First-principles data

1. a-InGaZnO (In:Ga:Zn = 2:1:2), In atom (bonded to 4 O; to 5 O without the defect; 3.95 Å from the defect) at interstitial H (charge -1; as H on metal; nearest metals Zn at 1.6 Å, In at 2.1 Å, Zn at 2.5 Å, Ga at 2.5 Å and Zn at 3.2 Å): LAK on r2SCAN geometries (remark: such values missed their lab check, which had only other elements; a learned potential made the glass; usually not the lowest form at this charge; includes a lasting rearrangement of the glass) quadrupole coupling C_Q of ¹¹⁵In 261 MHz
2. a-In-Zn-O (cation ratio In:Zn = 1:1), In atom (bonded to 6 O; 2.63 Å from the defect) at interstitial H (charge +1; as a hydroxyl; nearest metals In at 2.5 Å, In at 2.6 Å, In at 2.9 Å, In at 3.2 Å and Zn at 3.2 Å): LAK on r2SCAN geometries (remark: such values missed their lab check, which had only other elements; a learned potential made the glass; includes a lasting rearrangement of the glass) quadrupole coupling C_Q of ¹¹⁵In 99 MHz
3. amorphous InGaZnO4 with a low mass density of 5.24 g cm⁻³, In atom (neighbours O at 2.11, 2.13, 2.19, 2.41 and 2.41 Å; H at 1.92 Å; nearest metal Ga at 2.97 Å; 1.92 Å from the defect) at an O vacancy holding two H (charge 0; as two H on metals; the missing O was bonded to 2 In and 2 Zn; nearest metals Zn at 2.1 Å, In at 2.2 Å, Zn at 2.6 Å, In at 3.2 Å and Ga at 3.4 Å): HSE06 on r2SCAN geometries (remark: such values missed their lab check, which had only other elements; a learned potential made the glass; includes a lasting rearrangement of the glass; the sign means little, as η is near 1) quadrupole coupling C_Q of ¹¹⁵In 228 MHz, field-gradient asymmetry η 0.96
4. a-InGaZnO (In:Ga:Zn = 5:1:3), In atom (bonded to 6 O at 2.11 to 2.35 Å) (the highest in coupling of 3 such), defect-free, melt-quenched sample 1: HSE06 on r2SCAN geometries (remark: such values missed their lab check, which had only other elements; a learned potential made the glass) quadrupole coupling C_Q of ¹¹⁵In 230 MHz
5. amorphous In2O3, In atom (bonded to 5 O; 2.34 Å from the defect) at an O vacancy (charge +2; the missing O was bonded to 4 In; nearest metals In at 2.2 Å, In at 2.3 Å, In at 2.3 Å, In at 2.7 Å and In at 3.6 Å): HSE06 on r2SCAN geometries (remark: such values missed their lab check, which had only other elements; a learned potential made the glass; includes a lasting rearrangement of the glass) quadrupole coupling C_Q of ¹¹⁵In -399 MHz
6. a-InGaZnO (In:Ga:Zn = 2:1:1), In atom (bonded to 5 O; to 6 O without the defect; 3.84 Å from the defect) at an O vacancy holding one H (charge -1; as H on metal; the missing O was bonded to 2 In and 1 Ga; nearest metals Ga at 1.5 Å, In at 1.7 Å, In at 2.3 Å, Ga at 3.8 Å and In at 3.9 Å): HSE06 on r2SCAN geometries (remark: such values missed their lab check, which had only other elements; a learned potential made the glass; metals trap two of the electrons, and in HSE06 such forms are almost never as stable as charge +1) quadrupole coupling C_Q of ¹¹⁵In 285 MHz
7. a-InGaZnO (In:Ga:Zn = 1:1:2), In atom (bonded to 6 O; 3.31 Å from the defect) at interstitial H (charge +1; as a hydroxyl; nearest metals Zn at 2.5 Å, Zn at 2.6 Å, Zn at 2.6 Å, Zn at 2.9 Å and Zn at 3.0 Å): LAK on r2SCAN geometries (remark: such values missed their lab check, which had only other elements; a learned potential made the glass; includes a lasting rearrangement of the glass) quadrupole coupling C_Q of ¹¹⁵In -240 MHz
8. amorphous In-Ga-Zn oxide (In:Ga:Zn = 10:1:1), In atom (bonded to 6 O; to 7 O without the defect; 2.60 Å from the defect) at interstitial H (charge +1; as a hydroxyl; nearest metals In at 2.5 Å, In at 2.6 Å, In at 2.7 Å, In at 2.9 Å and In at 3.1 Å): HSE06 on r2SCAN geometries (remark: such values missed their lab check, which had only other elements; a learned potential made the glass; includes a lasting rearrangement of the glass) quadrupole coupling C_Q of ¹¹⁵In 143 MHz